Ni3Zn4 (space group P63/m), In substituting for Zn (next to 9 Ni and 3 Zn), 1 in 16 by r²SCAN+SOC -> near-Fermi-level density of states (DOS, window half-width ≈ 0.4 eV) 0.500 states/eV per atom
Ta3Nb3Pt2 (space group R32), neutral Pt-on-Nb antisite, 32-atom cell by HSE06 -> near-Fermi-level density of states (DOS, window half-width ≈ 0.4 eV) 0.677 states/eV per atom
Sr2CaLaIr (space group P4/mmm), Mn substituting for Ir, 1 in 6 by r²SCAN -> near-Fermi-level density of states (DOS, window half-width ≈ 0.4 eV) 0.782 states/eV per atom, DOS spin polarization near E_F -3.27 %, net magnetic moment of the simulation cell (spin only) 3.762 Bohr magnetons, largest local magnetic moment (spin contribution) 3.920 Bohr magnetons
SrAuZnGa2 (space group I-4m2), neutral Ga vacancy, 25-atom cell by PBEsol -> near-Fermi-level density of states (DOS, window half-width ≈ 0.4 eV) 0.457 states/eV per atom